Calculated properties

According to DFT-r2SCAN, Al6GaRu5 in Immm has an electrons per atom (filled shells, Al 3p) of 2.0 and a band centre from the Fermi level (filled shells, Al 3p) of -4.30 eV.